Simulation summary

DFT (r2SCAN) run on monoclinic Ta2Te3 (C2/m), r2SCAN structure, axes b < c < a (remark: without dispersion, so weakly bound layers or chains may lie too far apart) finished: vF (Fermi-surface average) = 2.98 ×10⁵ m/s
r2SCAN+SOC run on 1T-Nb2CS2, r2SCAN structure (remark: without dispersion, so weakly bound layers or chains may lie too far apart) finished: vF (Fermi-surface average) = 5.92 ×10⁵ m/s
LAK run on hexagonal Ni3N, r2SCAN structure finished: vF (Fermi-surface average) = 2.79 ×10⁵ m/s
hybrid DFT (HSE06) run on cubic BiPdTe (P213), r2SCAN structure (remark: without dispersion, so weakly bound layers or chains may lie too far apart) finished: vF (Fermi-surface average) = 5.80 ×10⁵ m/s
r2SCAN+SOC run on SrRh2P2 (I4/mmm), r2SCAN structure finished: vF (Fermi-surface average) = 5.14 ×10⁵ m/s
hybrid DFT (HSE06) run on Mo2GaC MAX phase (P63/mmc), r2SCAN structure finished: vF (Fermi-surface average) = 5.93 ×10⁵ m/s
r2SCAN+SOC run on tetragonal YCuAs2 (P4/nmm), r2SCAN structure finished: vF (Fermi-surface average) = 11.7 ×10⁵ m/s
DFT (r2SCAN) run on tetragonal LaOs2Si2 (I4/mmm), r2SCAN structure finished: vF (Fermi-surface average) = 5.86 ×10⁵ m/s
LAK run on LuAu4 (I4/m), r2SCAN structure finished: vF (Fermi-surface average) = 9.33 ×10⁵ m/s
DFT (PBEsol) run on Li2PdSb (F-43m), r2SCAN structure finished: vF (Fermi-surface average) = 8.36 ×10⁵ m/s
DFT (PBEsol) run on tetragonal PdGa5 (I4/mcm), r2SCAN structure finished: vF (Fermi-surface average) = 9.43 ×10⁵ m/s
hybrid DFT (HSE06) run on tetragonal CaCu4Al8 (I4/mmm), r2SCAN structure finished: vF (Fermi-surface average) = 9.13 ×10⁵ m/s